[r2SCAN+rVV10//rev-vdW-DF2] surface step HCOOH* + O* → HCOO* + OH* on an Mo(110) slab carrying 10.7 preadsorbed O atoms per nm², A = 1.12 nm² (remark: the same calculation in rev-vdW-DF2 missed its lab check on clean surfaces' barriers; the layer rearranges into a lower form than its reference; the layer has a lower arrangement that the search missed): activation energy E_a (reference: reactants adsorbed separately) = 0.32 eV
[rev-vdW-DF2] *CH₂C(CH)CH₂O + *O → *CH₂C(C)CH₂O + *OH on Ru(10-15) (remark: this method missed its lab check): activation energy E_a (reference: reactants adsorbed separately) = 1.18 eV
[rev-vdW-DF2] reaction Ir(acac)(CO)2* + H* → Ir(CO)2* + Hacac* on Ir(211), Hacac: acetylacetone (enol), acac: acetylacetonate (remark: this method missed its lab check): activation energy E_a (reference: reactants adsorbed separately) = 1.92 eV
[RPBE//rev-vdW-DF2] *CH₂CHCH + *O → *CH₂CHC + *OH on Rh(111): activation energy E_a (reference: reactants adsorbed separately) = 1.32 eV
[RPBE//rev-vdW-DF2] reaction Pt(acac)* + H* → Pt* + Hacac* on Si-terminated PtSi(011) (axes b < a < c), Hacac: acetylacetone (enol), acac: acetylacetonate (remark: the barrier may be far too high, as the path may not begin at the reactant's lowest pose): activation energy E_a (reference: reactants adsorbed separately) = 1.58 eV